{"formula": "Na2TlInF6", "sg": "R3, No. 146", "xc": "r²SCAN", "electron density of states mass [m_e]": 0.82, "effective density of conduction states at 300 K [per cm³]": 1.9e+19, "distance to the next conduction band [eV]": 2.70, "hole mass [m_e]": 4.1, "hole density of states mass [m_e]": 15, "effective density of valence states at 300 K [per cm³]": 1.4e+21}
{"formula": "Y(SeO4)F", "sg": "C2/m, No. 12", "xc": "r²SCAN", "electron density of states mass [m_e]": 1.0, "effective density of conduction states at 300 K [per cm³]": 2.7e+19, "distance to the next conduction band [eV]": 0.63, "hole mass [m_e]": 9.1, "hole density of states mass [m_e]": 19, "effective density of valence states at 300 K [per cm³]": 2e+21}
{"formula": "Au3NbTe2Se2", "sg": "Cmm2, No. 35", "xc": "r2SCAN+rVV10", "electron density of states mass [m_e]": 0.52, "effective density of conduction states at 300 K [per cm³]": 9.3e+18, "distance to the next conduction band [eV]": 0.46, "hole mass [m_e]": 0.39, "hole density of states mass [m_e]": 0.42, "effective density of valence states at 300 K [per cm³]": 6.9e+18}
{"formula": "SrTaO2N", "sg": "Pc, No. 7", "xc": "r²SCAN", "electron density of states mass [m_e]": 0.71, "effective density of conduction states at 300 K [per cm³]": 1.5e+19, "distance to the next conduction band [eV]": 0.05, "hole mass [m_e]": 1.6, "hole density of states mass [m_e]": 3.0, "effective density of valence states at 300 K [per cm³]": 1.3e+20}
{"formula": "Zn2SiO5", "sg": "Imm2, No. 44", "xc": "r²SCAN", "electron density of states mass [m_e]": 0.52, "effective density of conduction states at 300 K [per cm³]": 9.4e+18, "distance to the next conduction band [eV]": 1.49, "hole mass [m_e]": 10, "hole density of states mass [m_e]": 13, "effective density of valence states at 300 K [per cm³]": 1.2e+21}
{"formula": "K2NbBr4F2", "sg": "C2/m, No. 12", "xc": "r2SCAN+rVV10", "electron density of states mass [m_e]": 8.7, "effective density of conduction states at 300 K [per cm³]": 6.4e+20, "distance to the next conduction band of its spin [eV]": 0.00, "hole mass [m_e]": 16, "hole density of states mass [m_e]": 15, "effective density of valence states at 300 K [per cm³]": 1.5e+21}
{"formula": "YBiTe3", "sg": "R3m", "xc": "r2SCAN+rVV10", "electron density of states mass [m_e]": 1.6, "effective density of conduction states at 300 K [per cm³]": 5.3e+19, "distance to the next conduction band [eV]": 0.18, "hole mass [m_e]": 0.62, "hole density of states mass [m_e]": 0.82, "effective density of valence states at 300 K [per cm³]": 1.9e+19}
{"formula": "C10H10Na2O8S2", "sg": "P21/c, No. 14", "xc": "r2SCAN+rVV10", "electron density of states mass [m_e]": 9.7, "effective density of conduction states at 300 K [per cm³]": 7.6e+20, "distance to the next conduction band [eV]": 0.00, "hole mass [m_e]": 4.8, "hole density of states mass [m_e]": 11, "effective density of valence states at 300 K [per cm³]": 9.1e+20}